Calculated properties

- Zr4WC4 (I4/m): hybrid DFT (HSE06) C33 421.0 GPa, C44 125.9 GPa, Poisson's ratio from the Hill-averaged bulk and shear moduli 0.217, longitudinal wave velocity of the polycrystalline aggregate 7.202 km s⁻¹, transverse elastic wave velocity in the polycrystal 4.332 km s⁻¹, Debye temperature (elastic) 599.1 K